Simulation summary

amorphous Ga2O3, Ga atom (neighbours O at 1.83, 1.85, 1.90, 1.99 and 2.08 Å; nearest metal Ga at 2.69 Å; 4.86 Å from the defect) at an O vacancy holding one H (charge 0; as H on metal; the missing O was bonded to 3 Ga; nearest metals Ga at 1.9 Å, Ga at 2.1 Å, Ga at 2.1 Å, Ga at 3.1 Å and Ga at 3.6 Å) / HSE06 on r²SCAN geometries (remark: not checked against measurements; a learned potential made the glass; this method's Ga and In couplings were 30 to 70% too small in two measured radicals; the isotropic part lacks core polarization; this form is never the stable one in HSE06) / isotropic hyperfine parameter for ⁶⁹Ga: 126 MHz / ⁶⁹Ga hyperfine tensor principal component with the smallest absolute value: 122 MHz / intermediate-magnitude ⁶⁹Ga A-tensor principal component: 122 MHz / principal ⁶⁹Ga HFCC (largest in magnitude): 132 MHz